Computed values

r2SCAN+D3(BJ) run on ordered In0.25Ga0.25Al0.5N [No. 111] finished: frequency of the lowest Γ-point optical mode (negative values denote imaginary frequencies) = 160.1 cm⁻¹, average high-frequency dielectric constant = 5.175, zero-frequency electronic refractive index (directional average) = 2.275
DFT-PBE run on ordered Ge0.5Si0.5O2 [No. 65], at 2 GPa finished: frequency of the lowest Γ-point optical mode (negative values denote imaginary frequencies) = 182.2 cm⁻¹, average high-frequency dielectric constant = 3.915, zero-frequency electronic refractive index (directional average) = 1.979